According to GGA-PBE, La2NiZnS6 [R-3] (+3% (0001) biaxial strain) has an out-of-plane strain normal to (0001) of -3.424 %. According to r2SCAN meta-GGA, WC-type niobium nitride (-1.5% (0001) biaxial strain) has an out-of-plane strain normal to (0001) of 0.536 %. According to rev-vdW-DF2, PtGeSb2Te5 [P3m1] (+1.5% (0001) biaxial strain) has an out-of-plane strain normal to (0001) of -2.220 %. At the GGA-PBEsol level, CsTiBr3 [P63/mmc] (+2% (0001) biaxial strain) shows an out-of-plane strain normal to (0001) of -0.869 %.